[rev-vdW-DF2] alpha-lead(II) oxide: lattice constant a = 4.033 angstrom, lattice parameter c = 5.038 angstrom, mass density = 9.047 g/cc, mean nearest-neighbour distance = 2.341 angstrom [measured: a = 3.976, c = 5.023 Å (tetragonal), density = 9.3 g/cm³ (litharge (tetragonal))]
[r²SCAN] B2 Mo5 Si1 (space group I4/mcm), at 5 GPa: lattice constant a = 5.997 angstrom, lattice parameter c = 11.03 angstrom, mass density = 8.864 g/cc, mean nearest-neighbour distance = 2.284 angstrom, min. Si–1NN distance = 2.552 angstrom, longest center-to-vertex distance in the Si coordination polyhedron = 2.758 angstrom [measured: B2 Mo5 Si1 (T2, tetragonal D8, I4/mcm) at ambient pressure: density = 8.8 g/cm³; B2 Mo5 Si1 (tetragonal, I4/mcm) at ambient pressure: a = 5.998, c = 11.027 Å]